Simulation summary

compound & space group & system & theory & remark & result & experiment \\
\hline
tetragonal NaHg$_{2}$GaS$_{4}$ & I$\bar{4}$2m & - & SOGGA & - & hole mass (harmonic mean over directions) 0.332 m_e & - \\
monoclinic AlIn$_{5}$P$_{4}$Sb$_{2}$ & Cm & - & MACE-MPA-0 (machine-learned potential) & - & bulk modulus 58 GPa & - \\
Hf3ZrO8 & Amm2 & +1% biaxial strain in the (001) plane & DFT-PBEsol & without LO-TO splitting & top optical phonon 659 cm⁻¹ & - \\
tetragonal Ir$_{3}$CuAl$_{4}$ & I4/mmm & 50% unlike-species pairs, I4/mmm ordering & DFT-HSE06 & - & theoretical band gap 0.00 eV & - \\
rhombohedral Sr$_{2}$CoGe & R3m & -2% uniaxial deformation along [0001] & SG4 & doubtful & mean Fermi velocity 2.566 10⁵ m/s & - \\
rock salt gallium phosphide & - & - & DFT-r2SCAN & - & elastic constant C44 27.30 GPa; Poisson's ratio (Hill average) 0.326; longitudinal speed of sound in a polycrystal 5.493 km/s; transverse speed of sound in a polycrystal 2.789 km/s; elastic Debye temperature 364.0 K & GaP (F-43m): Poisson's ratio 0.31 (single crystal), longitudinal speed of sound 6.32 km/s (298 K), transverse speed of sound 3.75 km/s; GaP (cubic, F-43m): Debye temperature 445 K (300 K) \\
monoclinic K$_{2}$CaHfSe$_{4}$ & P2/m & - & DFT-r2SCAN & - & volume 27.8 Å³ per atom & - \\
monoclinic Ba$_{2}$Bi$_{2}$O$_{7}$ & C2/m & - & rMS-RPBEl & - & median energy of the optical transitions 5.831 eV & - \\
monoclinic TiAu$_{4}$ & C2/m & - & DFT-HSE06 & - & energy of formation -0.22 eV per atom & - \\
Ca2MnS3 & C2/m & at 4 GPa & PBEsol+DMFT & - & largest lasting moment of a d shell in the paramagnet 4.768 μB; largest instantaneous moment of a d shell 4.792 μB & - \\
tetragonal Ba$_{4}$AsTe$_{2}$Br & I4/mmm & - & PET-OMAD-S+D3(BJ) (machine-learned potential) & - & elastic constant C44 10.44 GPa; Poisson's ratio (Hill average) 0.265; longitudinal speed of sound in a polycrystal 3.287 km/s; transverse speed of sound in a polycrystal 1.858 km/s; elastic Debye temperature 182.8 K & - \\
tetragonal Sr$_{4}$Sb$_{2}$S & I4/mmm & - & vdW-DF2 & - & volume 39.2 Å³ per atom & - \\
hexagonal zinc sulphide & - & initial structure: wurtzite & HISS & - & theoretical smallest direct gap 3.991 eV & band gap 3.91 eV (2H, 2 K, gap at Gamma) \\
Lu2Cu2SrPbS6 & Amm2 & - & HISS & - & theoretical smallest direct gap 3.126 eV; hole mass (harmonic mean over directions) 1.529 m_e & - \\
cubic MnRh$_{2}$Ga & Fm$\bar{3}$m & - & DFT-PBEsol & - & bulk modulus 217 GPa & - \\
monoclinic Al$_{7}$P$_{2}$N$_{3}$Sb$_{2}$ & Cm & - & DFT-r2SCAN & - & energy of formation -0.63 eV per atom & - \\
AuBe5-type UNi$_{5}$ & - & +1% biaxial strain parallel to (001) & GAM & - & volume 13.3 Å³ per atom & - \\
CuAlTiSe4 & I-4 & - & SCAN & doubtful & hole mass (harmonic mean over directions) 1.397 m_e & - \\
hexagonal Y$_{3}$AuIn$_{5}$ & P$\bar{6}$2m & - & DFT-r2SCAN & - & volume 24.6 Å³ per atom & - \\
monoclinic C$_{8}$H$_{20}$AsLiO$_{4}$ & C2/c & at 9 GPa & rVV10 & - & lowest optical phonon at the zone centre (negative if imaginary) 41.52 cm⁻¹ & - \\
orthorhombic Co$_{6}$Mg$_{3}$Al$_{2}$Si & Immm & at 1.5 GPa & r2SCAN-L & - & density of states within about 0.4 eV of the Fermi level 0.497 states/eV per atom & - \\
Ta2ZrS2Se4 & P3m1 & - & HSE06+D3(BJ) & doubtful: it includes the strain energy of another functional's geometry & energy of formation -1.12 eV per atom & - \\
cubic Ag$_{3}$PTe$_{4}$ & P$\bar{4}$3m & - & HSEsol & - & theoretical band gap 0.00 eV & - \\
LiAgAl2Se4 & I-4 & - & DFT-r2SCAN & - & hole mass (harmonic mean over directions) 1.442 m_e; shear modulus (Hill average) 19.32 GPa; Young's modulus (Hill average) 51.16 GPa; elastic constant C11 66.96 GPa; elastic constant C12 36.34 GPa & - \\